First-principles data

Calculations on RbHgTe (space group Imm2) with r²SCAN+rVV10 yield a 450 nm reflectance of 29 %, a 550 nm reflectance of 29 %, a 633 nm reflectance of 30 % and a 650 nm reflectance of 31 %. With r2SCAN meta-GGA, we obtain for CaPdSb (space group Pnma) a 450 nm reflectance of 38 %, a 550 nm reflectance of 33 %, a 633 nm reflectance of 25 % and a 650 nm reflectance of 24 %. Calculations on Nb4GaGe (space group P4/mcc) with r2SCAN meta-GGA yield a 450 nm reflectance of 54 %, a 550 nm reflectance of 54 %, a 633 nm reflectance of 55 % and a 650 nm reflectance of 55 %. Calculations on ZrIrPt2 (space group P4/mmm) with r2SCAN meta-GGA yield a 450 nm reflectance of 60 %, a 550 nm reflectance of 51 %, a 633 nm reflectance of 51 % and a 650 nm reflectance of 52 %. Calculations on Ca3Ir2As3 (space group Cmcm) with r2SCAN meta-GGA yield a 450 nm reflectance of 35 %, a 550 nm reflectance of 41 %, a 633 nm reflectance of 43 % and a 650 nm reflectance of 43 %. With r2SCAN meta-GGA, we obtain for D0a TiCu3 a 450 nm reflectance of 45 %, a 550 nm reflectance of 49 %, a 633 nm reflectance of 53 % and a 650 nm reflectance of 54 %. With r2SCAN meta-GGA, we obtain for Y6Ir5 (space group Immm) a 450 nm reflectance of 38 %, a 550 nm reflectance of 44 %, a 633 nm reflectance of 57 % and a 650 nm reflectance of 60 %. Calculations on Mg7Ga3 (space group C2/m) with r2SCAN meta-GGA yield a 450 nm reflectance of 81 %, a 550 nm reflectance of 80 %, a 633 nm reflectance of 78 % and a 650 nm reflectance of 77 %. With r2SCAN meta-GGA, we obtain for Mg6Cd2Ga (space group P-62m) a 450 nm reflectance of 83 %, a 550 nm reflectance of 82 %, a 633 nm reflectance of 81 % and a 650 nm reflectance of 81 %. Calculations on SrLa5In6 (space group Immm) with r2SCAN meta-GGA yield a 450 nm reflectance of 57 %, a 550 nm reflectance of 63 %, a 633 nm reflectance of 61 % and a 650 nm reflectance of 60 %. With r2SCAN meta-GGA, we obtain for Mg3Ga6Al (space group Immm) a 450 nm reflectance of 81 %, a 550 nm reflectance of 77 %, a 633 nm reflectance of 77 % and a 650 nm reflectance of 77 %. Calculations on Ba2PtZn3Sn4 (space group P-4m2) with r2SCAN meta-GGA yield a 450 nm reflectance of 53 %, a 550 nm reflectance of 58 %, a 633 nm reflectance of 54 % and a 650 nm reflectance of 53 %. With r2SCAN meta-GGA, we obtain for CaZnAl2 (space group Cmcm) a 450 nm reflectance of 63 %, a 550 nm reflectance of 61 %, a 633 nm reflectance of 62 % and a 650 nm reflectance of 61 %. Calculations on Ca3TiNb3N8 (space group R-3m) with r2SCAN meta-GGA yield a 450 nm reflectance of 36 %, a 550 nm reflectance of 33 %, a 633 nm reflectance of 30 % and a 650 nm reflectance of 29 %. Calculations on Hf2ZnC (space group R-3m) with r2SCAN meta-GGA yield a 450 nm reflectance of 43 %, a 550 nm reflectance of 40 %, a 633 nm reflectance of 48 % and a 650 nm reflectance of 51 %. Calculations on Y6CO3N2 (space group C2/m) with r2SCAN meta-GGA yield a 450 nm reflectance of 15 %, a 550 nm reflectance of 7 %, a 633 nm reflectance of 29 % and a 650 nm reflectance of 43 %. Calculations on Ca2YGa6 (space group P6/mmm) with r2SCAN meta-GGA yield a 450 nm reflectance of 36 %, a 550 nm reflectance of 45 %, a 633 nm reflectance of 49 % and a 650 nm reflectance of 49 %. Calculations on SrPtCuAs2 (space group P4/nmm) with r2SCAN meta-GGA yield a 450 nm reflectance of 29 %, a 550 nm reflectance of 32 %, a 633 nm reflectance of 49 % and a 650 nm reflectance of 52 %. With r2SCAN meta-GGA, we obtain for V5Fe4Co (space group P4/mmm) a 450 nm reflectance of 53 %, a 550 nm reflectance of 51 %, a 633 nm reflectance of 50 % and a 650 nm reflectance of 50 %. Calculations on CoCrS2 (space group P-4m2) with r²SCAN+rVV10 yield a 450 nm reflectance of 39 %, a 550 nm reflectance of 33 %, a 633 nm reflectance of 32 % and a 650 nm reflectance of 33 %. Calculations on Mg2Pd3In (space group P-3m1) with r2SCAN meta-GGA yield a 450 nm reflectance of 40 %, a 550 nm reflectance of 58 %, a 633 nm reflectance of 72 % and a 650 nm reflectance of 75 %. Calculations on Au3Zn4Ga (space group P4/mmm) with r2SCAN meta-GGA yield a 450 nm reflectance of 76 %, a 550 nm reflectance of 75 %, a 633 nm reflectance of 75 % and a 650 nm reflectance of 74 %. Calculations on Sc2AsS (space group R-3m) with r2SCAN meta-GGA yield a 450 nm reflectance of 30 %, a 550 nm reflectance of 28 %, a 633 nm reflectance of 25 % and a 650 nm reflectance of 24 %. Calculations on AsTe2 (space group P-3m1) with r²SCAN+rVV10 yield a 450 nm reflectance of 88 %, a 550 nm reflectance of 89 %, a 633 nm reflectance of 89 % and a 650 nm reflectance of 89 %.